Simulation summary

Crystal; Space group; System; Method; Result
ZrTi₂V₃C₆; P-1; neutral missing titanium atom, 24 atoms per supercell; HSE12s; DOS near E_F (about ±0.4 eV) 0.217 states/eV per atom
La₂Cu₂O₅; P4₂/m; -; WC; DOS near E_F (about ±0.4 eV) 0.373 states/eV per atom
Mo₂CrPtN; P4/mmm; -; PBEsol; "DOS near E_F (about ±0.4 eV) 0.950 states/eV per atom; electron spin polarization in an energy window around E_F -1.44 %; maximum local spin moment 0.636 Bohr magnetons"
Zr₂TiN₂; C2/m; -; PBEsol; DOS near E_F (about ±0.4 eV) 0.458 states/eV per atom
T′-La438; -; vanadium substituting for nickel (site 1 of 2), substitution level 1/6; PBEsol; "DOS near E_F (about ±0.4 eV) 0.277 states/eV per atom; electron spin polarization in an energy window around E_F 16.59 %; M_tot per cell 3.709 Bohr magnetons"
Y₈Ni; P-62m; -; PBEsol; DOS near E_F (about ±0.4 eV) 1.233 states/eV per atom
Al₂B₃As₃Sb₂; C2; gallium substituting for aluminum (site 2 of 2), substitution level 1/10; HSE12; DOS near E_F (about ±0.4 eV) 0.014 states/eV per atom
Ba3Sc2TaO9; P-3m1; -; r2SCAN; DOS near E_F (about ±0.4 eV) 0.550 states/eV per atom
RuIr3; C2/m; -; HSE06; DOS near E_F (about ±0.4 eV) 0.701 states/eV per atom
TiWPt₂Si₄; P4/mmm; neutral missing platinum atom (next to 2 Pt, 8 Si and 4 W), 32 atoms per supercell; HSE06; DOS near E_F (about ±0.4 eV) 0.403 states/eV per atom
In8P7As; Pmmm; neutral Li interstitial, 32-atom cell; r2SCAN; DOS near E_F (about ±0.4 eV) 0.387 states/eV per atom
Co2AgCu2; P3m1; Zn substituting for Co (site 4 of 4), 25% Zn; r2SCAN; "DOS near E_F (about ±0.4 eV) 0.495 states/eV per atom; electron spin polarization in an energy window around E_F -44.05 %; M_tot per cell 5.362 Bohr magnetons; maximum local spin moment 1.886 Bohr magnetons"